Computed values

| crystal | symmetry | theory | remark | result | measured |
|---|---|---|---|---|---|
| Ba(IO3)2·H2O | C2/c | r2SCAN+rVV10 | - | crystal density 4.82 g/cc; decomposition energy (negative if stable) -6 meV per atom; E_coh per atom 3.65 eV atom⁻¹ | density 4.657 g/cm³ |
| Pr2O2S | P-3m1 | DFT (r2SCAN) | 4f moments left out | net magnetization 0.0 μ_B/atom | - |